{"compound": "amorphous indium gallium zinc oxide with an atomic ratio of In:Ga:Zn = 4:2:3", "system": "In atom (bonded to 6 O; 2.34 Å from the defect) at interstitial H (charge -1; as a hydroxyl; nearest metals In at 2.3 Å, Zn at 2.5 Å, In at 2.6 Å, Zn at 2.8 Å and In at 2.9 Å)", "method": "r2SCAN", "remark": "not checked against measurements; a learned potential made the glass; metals trap two of the electrons, and in HSE06 such forms are almost never as stable as charge +1; includes a lasting rearrangement of the glass; without the cell's charged background, about 0.2 eV higher per unit of positive charge; with the core hole its sign may differ", "initial-state indium 1s core-electron binding energy minus its mean value in the film without defects [eV]": -0.32, "initial-state In 1s core-level shift (CLS) from the same atom's binding energy in the pristine structure [eV]": -0.04}
{"compound": "amorphous InGaZnO₄ with a low mass density of 5.24 g cm⁻³", "system": "In atom (bonded to 5 O; 3.99 Å from the defect) at interstitial H (charge -1; as a hydroxyl; nearest metals Zn at 2.7 Å, In at 2.8 Å, Ga at 2.8 Å, In at 3.0 Å and Zn at 3.1 Å)", "method": "r2SCAN", "remark": "not checked against measurements; a learned potential made the glass; metals trap two of the electrons, and in HSE06 such forms are almost never as stable as charge +1; includes a lasting rearrangement of the glass; without the cell's charged background, about 0.2 eV higher per unit of positive charge; with the core hole its sign may differ", "initial-state indium 1s core-electron binding energy minus its mean value in the film without defects [eV]": -0.13, "initial-state In 1s core-level shift (CLS) from the same atom's binding energy in the pristine structure [eV]": 0.02}
{"compound": "a-InGaO (In:Ga = 3:1)", "system": "In atom (bonded to 5 O; 3.86 Å from the defect) at an O vacancy (charge +2; the missing O was bonded to 4 In; nearest metals In at 2.4 Å, In at 2.5 Å, In at 2.6 Å, In at 3.1 Å and In at 3.2 Å)", "method": "r2SCAN", "remark": "not checked against measurements; a learned potential made the glass; includes a lasting rearrangement of the glass; without the cell's charged background, about 0.2 eV higher per unit of positive charge; with the core hole its sign may differ", "initial-state indium 1s core-electron binding energy minus its mean value in the film without defects [eV]": -0.07, "initial-state In 1s core-level shift (CLS) from the same atom's binding energy in the pristine structure [eV]": -0.25}
{"compound": "amorphous indium gallium zinc oxide with an atomic ratio of In:Ga:Zn = 5:1:3", "system": "In atom (with a share of the trapped electrons; neighbours O at 2.26, 2.32, 2.47 and 2.51 Å; nearest metal Ga at 3.12 Å; 3.08 Å from the defect) at interstitial H (charge -1; as a hydroxyl; nearest metals Zn at 2.4 Å, In at 2.5 Å, In at 2.6 Å, In at 2.9 Å and In at 3.1 Å)", "method": "r2SCAN", "remark": "not checked against measurements; a learned potential made the glass; it may ionize in a larger cell; metals trap two of the electrons, and in HSE06 such forms are almost never as stable as charge +1; includes a lasting rearrangement of the glass; without the cell's charged background, about 0.2 eV higher per unit of positive charge; with the core hole its sign may differ", "initial-state indium 1s core-electron binding energy minus its mean value in the film without defects [eV]": 0.49, "initial-state In 1s core-level shift (CLS) from the same atom's binding energy in the pristine structure [eV]": -0.01}
{"compound": "amorphous indium gallium zinc oxide with an atomic ratio of In:Ga:Zn = 2:1:2", "system": "In atom (bonded to 5 O; 2.59 Å from the defect) at interstitial H (charge -1; as a hydroxyl; nearest metals In at 2.6 Å, Zn at 2.7 Å, In at 2.7 Å, In at 2.7 Å and In at 2.8 Å)", "method": "r2SCAN", "remark": "not checked against measurements; a learned potential made the glass; it may ionize in a larger cell; metals trap two of the electrons, and in HSE06 such forms are almost never as stable as charge +1; includes a lasting rearrangement of the glass; without the cell's charged background, about 0.2 eV higher per unit of positive charge; with the core hole its sign may differ", "initial-state indium 1s core-electron binding energy minus its mean value in the film without defects [eV]": 0.24, "initial-state In 1s core-level shift (CLS) from the same atom's binding energy in the pristine structure [eV]": -0.01}
{"compound": "amorphous indium gallium zinc oxide with an atomic ratio of In:Ga:Zn = 1:4:1", "system": "In atom (bonded to 5 O; 3.36 Å from the defect) at an O vacancy (charge 0; the missing O was bonded to 1 In and 2 Ga; nearest metals Ga at 1.3 Å, Ga at 1.6 Å, In at 2.2 Å, In at 3.4 Å and Ga at 3.4 Å)", "method": "r2SCAN", "remark": "not checked against measurements; a learned potential made the glass; with the core hole its sign may differ", "initial-state indium 1s core-electron binding energy minus its mean value in the film without defects [eV]": 0.45, "initial-state In 1s core-level shift (CLS) from the same atom's binding energy in the pristine structure [eV]": 0.09}
{"compound": "amorphous indium gallium zinc oxide with an atomic ratio of In:Ga:Zn = 3:1:2", "system": "In atom (neighbours O at 2.06, 2.12, 2.17, 2.20 and 2.25 Å; nearest metal Zn at 3.04 Å; 2.66 Å from the defect) at interstitial H (charge +1; as a hydroxyl; nearest metals Zn at 2.4 Å, In at 2.7 Å, In at 2.7 Å, In at 2.7 Å and Ga at 3.4 Å)", "method": "r2SCAN", "remark": "not checked against measurements; a learned potential made the glass; without the cell's charged background, about 0.2 eV higher per unit of positive charge; with the core hole its sign may differ", "initial-state indium 1s core-electron binding energy minus its mean value in the film without defects [eV]": 0.01, "initial-state In 1s core-level shift (CLS) from the same atom's binding energy in the pristine structure [eV]": 0.38}
{"compound": "amorphous indium gallium zinc oxide with an atomic ratio of In:Ga:Zn = 2:1:1", "system": "In atom (bonded to 5 O; 3.81 Å from the defect) at an O vacancy (charge +2; the missing O was bonded to 3 In and 1 Zn; nearest metals In at 2.4 Å, Zn at 2.5 Å, In at 2.6 Å, In at 2.6 Å and In at 3.4 Å)", "method": "r2SCAN", "remark": "not checked against measurements; a learned potential made the glass; without the cell's charged background, about 0.2 eV higher per unit of positive charge; with the core hole its sign may differ", "initial-state indium 1s core-electron binding energy minus its mean value in the film without defects [eV]": 0.04, "initial-state In 1s core-level shift (CLS) from the same atom's binding energy in the pristine structure [eV]": -0.03}
{"compound": "amorphous In-Ga-Zn oxide (In:Ga:Zn = 5:1:6)", "system": "In atom (bonded to 5 O; 2.79 Å from the defect) at an O vacancy holding two H (charge +2; as one H on metal and a hydroxyl; the missing O was bonded to 1 In, 1 Ga and 1 Zn; nearest metals Zn at 1.7 Å, Ga at 2.0 Å, In at 2.8 Å, Zn at 3.3 Å and Zn at 3.3 Å)", "method": "r2SCAN", "remark": "not checked against measurements; a learned potential made the glass; without the cell's charged background, about 0.2 eV higher per unit of positive charge; with the core hole its sign may differ", "initial-state indium 1s core-electron binding energy minus its mean value in the film without defects [eV]": 0.39, "initial-state In 1s core-level shift (CLS) from the same atom's binding energy in the pristine structure [eV]": 0.04}
{"compound": "amorphous indium gallium zinc oxide with an atomic ratio of In:Ga:Zn = 10:1:1", "system": "In atom (bonded to 5 O; 3.81 Å from the defect) at an O vacancy holding two H (charge 0; as two H on metals; the missing O was bonded to 3 In and 1 Zn; nearest metals In at 2.1 Å, In at 2.2 Å, Zn at 2.3 Å, In at 3.1 Å and In at 3.2 Å)", "method": "r2SCAN", "remark": "not checked against measurements; a learned potential made the glass; with the core hole its sign may differ", "initial-state indium 1s core-electron binding energy minus its mean value in the film without defects [eV]": -0.32, "initial-state In 1s core-level shift (CLS) from the same atom's binding energy in the pristine structure [eV]": -0.52}
{"compound": "amorphous indium gallium zinc oxide with an atomic ratio of In:Ga:Zn = 1:1:4", "system": "In atom (bonded to 5 O; 3.80 Å from the defect) at an O vacancy holding one H (charge -1; as H on metal; the missing O was bonded to 1 In and 3 Zn; nearest metals Ga at 1.5 Å, In at 1.8 Å, Zn at 2.5 Å, Zn at 2.6 Å and Zn at 3.3 Å)", "method": "r2SCAN", "remark": "not checked against measurements; a learned potential made the glass; metals trap two of the electrons, and in HSE06 such forms are almost never as stable as charge +1; without the cell's charged background, about 0.2 eV higher per unit of positive charge; with the core hole its sign may differ", "initial-state indium 1s core-electron binding energy minus its mean value in the film without defects [eV]": -0.29, "initial-state In 1s core-level shift (CLS) from the same atom's binding energy in the pristine structure [eV]": -0.14}
{"compound": "In₂O₃ with an amorphous structure", "system": "In atom (bonded to 6 O; 3.56 Å from the defect) at interstitial H (charge -1; as H on metal; nearest metals In at 1.8 Å, In at 2.0 Å, In at 3.1 Å, In at 3.4 Å and In at 3.4 Å)", "method": "r2SCAN", "remark": "not checked against measurements; a learned potential made the glass; usually not the lowest form at this charge; includes a lasting rearrangement of the glass; without the cell's charged background, about 0.2 eV higher per unit of positive charge; with the core hole its sign may differ", "initial-state indium 1s core-electron binding energy minus its mean value in the film without defects [eV]": -0.02, "initial-state In 1s core-level shift (CLS) from the same atom's binding energy in the pristine structure [eV]": -0.14}
{"compound": "amorphous indium gallium zinc oxide with an atomic ratio of In:Ga:Zn = 3:2:1", "system": "In atom (bonded to 4 O; to 5 O without the defect; 2.64 Å from the defect) at an O vacancy (charge +2; the missing O was bonded to 2 In and 1 Zn; nearest metals In at 2.3 Å, In at 2.6 Å, Zn at 2.8 Å, Ga at 2.9 Å and Ga at 3.4 Å)", "method": "r2SCAN", "remark": "not checked against measurements; a learned potential made the glass; without the cell's charged background, about 0.2 eV higher per unit of positive charge; with the core hole its sign may differ", "initial-state indium 1s core-electron binding energy minus its mean value in the film without defects [eV]": 0.09, "initial-state In 1s core-level shift (CLS) from the same atom's binding energy in the pristine structure [eV]": 0.49}
{"compound": "a-InZnO (In:Zn = 5:1)", "system": "In atom (bonded to 6 O; 2.57 Å from the defect) at an O vacancy holding two H (charge +2; as one H on metal and a hydroxyl; the missing O was bonded to 4 In and 1 Zn; nearest metals Zn at 2.0 Å, In at 2.3 Å, In at 2.6 Å, In at 2.7 Å and In at 2.8 Å)", "method": "r2SCAN", "remark": "not checked against measurements; a learned potential made the glass; without the cell's charged background, about 0.2 eV higher per unit of positive charge; with the core hole its sign may differ", "initial-state indium 1s core-electron binding energy minus its mean value in the film without defects [eV]": -0.41, "initial-state In 1s core-level shift (CLS) from the same atom's binding energy in the pristine structure [eV]": 0.21}
{"compound": "amorphous indium gallium zinc oxide with an atomic ratio of In:Ga:Zn = 1:3:6", "system": "In atom (bonded to 6 O; 3.93 Å from the defect) at an O vacancy (charge +2; the missing O was bonded to 1 Ga and 3 Zn; nearest metals Zn at 2.1 Å, Ga at 2.3 Å, Zn at 2.5 Å, Zn at 2.6 Å and Zn at 3.1 Å)", "method": "r2SCAN", "remark": "not checked against measurements; a learned potential made the glass; includes a lasting rearrangement of the glass; without the cell's charged background, about 0.2 eV higher per unit of positive charge; with the core hole its sign may differ", "initial-state indium 1s core-electron binding energy minus its mean value in the film without defects [eV]": -0.42, "initial-state In 1s core-level shift (CLS) from the same atom's binding energy in the pristine structure [eV]": -0.23}
{"compound": "a-InGaO (In:Ga = 1:2)", "system": "In atom (bonded to 5 O; 3.47 Å from the defect) at interstitial H (charge -1; as H on metal; nearest metals Ga at 1.5 Å, In at 3.0 Å, In at 3.0 Å, Ga at 3.1 Å and Ga at 3.2 Å)", "method": "r2SCAN", "remark": "not checked against measurements; a learned potential made the glass; usually not the lowest form at this charge; without the cell's charged background, about 0.2 eV higher per unit of positive charge; with the core hole its sign may differ", "initial-state indium 1s core-electron binding energy minus its mean value in the film without defects [eV]": -0.28, "initial-state In 1s core-level shift (CLS) from the same atom's binding energy in the pristine structure [eV]": 0.13}